## K₂ZnSiO₄ (Pca2₁)
HSE06 results
volume: 14.6 Å³/atom

## Mg₆TiO₈ (Fm-3m)
r²SCAN+U results
volume: 10.0 Å³/atom